{"formula": "rock-salt KF", "case": "(001) slab, thickness t = 15.9 Å", "xc": "DFT (PBEsol)", "surface energy γ [J/m^2]": 0.2}
{"formula": "LaAu", "sg": "Cmcm", "case": "(010) slab, thickness t = 17.0 Å", "xc": "DFT (PBEsol)", "DOS within ~0.2 eV of E_F [states/eV per atom]": 0.925}